First-principles data

| Crystal | Space group | Method | Computed bandgap energy [eV] |
|---|---|---|---|
| KBa3VSb4 | P-43n | HSE | 1.1 |
| ScHfAu2 | Fm-3m, No. 225 | revTPSS | 0.0 |
| GaPHI | P3m1 | HSE06+D3 | 1.5 |
| ScCuZnAsP | P3m1, No. 156 | HSE | 0.3 |